According to rev-vdW-DF2, the SiO(a) → O(a) + Si(a) dissociation step on the Ru(10-11) facet (remark: this method missed its lab check) has an E_TS − E_IS, with the adsorbed reactant as initial state of 0.42 eV and a transition-state energy referenced to the vapour-phase reactant of -3.07 eV.
According to scalar-relativistic MP2, an isolated pair of neutral Al and I atoms (lowest electronic state found, classical scattering by the repulsive part of the potential, by centre-of-mass energy) (remark: not checked against measurements) has a σ_m at 100 eV of 4.18 Å² and a σ_m at 300 eV of 2.42 Å².